Calculated properties

Compound & Space group & Method & Bulk modulus K [GPa] \\
\hline
rhombohedral CaPt$_6$Al$_{12}$ & R$\bar{3}$m & DFT (r2SCAN) & 126 \\
monoclinic BiAlS$_2$ & C2/c & DFT (r2SCAN) & 77 \\
cubic Ba$_4$Bi$_3$FeO$_{12}$ & Im$\bar{3}$m & r2SCAN+U & 129 \\
orthorhombic Na$_2$PdS$_2$ & Cmc2$_1$ & DFT (r2SCAN) & 44 \\